Within PBEsol, the (201) surface of TiV5 (C2/m) is found to have a work function of 3.87 eV.

Within r2SCAN, the ScHf4NbSi4 (310) surface (P4/m, tetragonal) is found to have a work function of 3.86 eV.

The (114) surface of HfZr2Rh3 (Immm) was studied in r2SCAN, where its work function equals 3.97 eV.

the ZrTiC (201) surface (C2/m, monoclinic) was studied in r2SCAN, where its work function equals 3.63 eV.

Within r2SCAN, the ZrNiSi2 (111) surface (Cmcm, orthorhombic) (non-spin-polarized) is found to have a work function of 4.30 eV.

Within r2SCAN, the BaNi2Zn9 (112) surface (I41/amd, tetragonal) (non-spin-polarized) is found to have a work function of 3.63 eV.

the IrB3 (10-12) surface (P63/mmc, hexagonal) was studied in r2SCAN, where its work function equals 4.83 eV.

The (201) surface of Zr2Co2In (P4/mbm) was studied in r2SCAN, where its work function equals 4.00 eV.